Computed values

the gas-phase reaction SiF3(OMe) → SiF2(OMe) + F | ωB97M(2)//PBE0-D3(BJ) | bond dissociation enthalpy at 298 K 678.2 kJ/mol